DFT results

amorphous SiO2 with 4.1 OH per nm², reaction Ru(dmbd)(CO)3 → Ru(dmbd)(CO)2* + CO (Ru(dmbd)(CO)3 = tricarbonyl(2,3-dimethylbutadiene)ruthenium) at a full inhibitor layer of bis(dimethylamino)dimethylsilane (bound by SiMe2(NMe2)2 + H* → SiC4H12N* + C2H7N; 2.1 per nm²), 1.45 nm² cell, gas at 10 Pa
functional: transition-state theory on HSE06-D3(BJ)//r2SCAN+rVV10
remark: not checked against measurements; one patch of a glass that a learned potential made; the slab has a lower form; with estimated vibrations
log10 of the rate constant of the reaction from the adsorbed state in s⁻¹ (250 °C): -11.8